Simulation summary

Crystal & Case & Method & Interatomic distance d_Al–O from the defect Al, averaged over 4 adjacent O atoms [Å] \\
\hline
hafnon (HfSiO$_4$) & defect pair of an Al-on-Si substitution and a Ti-on-Hf substitution, Cs geometry, charge q = -1 & PBEsol at r²SCAN's lattice & 1.739 \\